Calculated properties

[hybrid DFT (HSE06)] In₄GaP₄Sb(010) surface in Imm2, no. 44, 6.3-Å-thick slab: calculated band-gap energy = 0.20 eV
[mBEEF] AgInSnTe₄ in I-4, no. 82, sulfur at the tellurium position (S_{Te}), 1-in-20 replacement: calculated widest gap in the density of states around E_F = 0.892 eV, calculated ε(lowest unoccupied) − ε(highest occupied) = 0.892 eV